{"formula": "the aqueous cleavage of the Ge-H bond of Ge(GeH3)3-H (a cluster model of germanium) by water (helped by NH3)", "case": "3 further explicit waters, etchant at 1 mol/L, direct path with no adduct", "xc": "r2SCAN-D4/SMD//B3LYP-D4", "remark": "this method missed its lab check; the change with temperature is unreliable; ωB97M-V's barriers for Ge and SiGe are far above those from measured etch rates", "common logarithm of the transition-state theory (TST) rate per bond per second in 1 molar etchant at 80 °C": -7.4}
{"formula": "gas-phase dissociation ZrCl3(hmds)⁻ → ZrCl2(hmds)⁻ + Cl", "case": "hmds: bis(trimethylsilyl)amido", "xc": "ωB97M-V//ωB97X-D3(BJ)", "remark": "not checked against measurements", "fragmentation energy at 0 K [eV]": 5.25}
{"formula": "bare Mo(110)", "case": "surface Mo atom (bonded to 10 Mo, and to N and Mo of the adsorbate; 0.1 Å above the adsorbate-free surface's top heavy atom; one of 2 alike) beside intact adsorbed Mo(NtBu)2(NMe2)2, coverage 0.65 per nm²", "xc": "r2SCAN+rVV10", "remark": "at best metastable, as a reacted form is lower", "shortest Mo–Mo bond length [Å]": 2.71, "longest Mo–Mo bond length [Å]": 3.26, "molybdenum–nitrogen bond distance to the adsorbate [Å]": 2.20, "Mo–Mo bond length to the adsorbate [Å]": 2.65}
{"formula": "V2N", "sg": "P-31m", "case": "Ag on N's site, the lowest of the inequivalent sites, rich limits set by the pure elements or spontaneous vacancies, ignoring other compounds", "xc": "PBEsol on r2SCAN geometries", "remark": "not checked against measurements", "Ag impurity formation energy in the V-rich limit, referenced to bulk Ag [eV]": 5.71, "Ag impurity formation energy in the N-rich limit, referenced to bulk Ag [eV]": 9.08}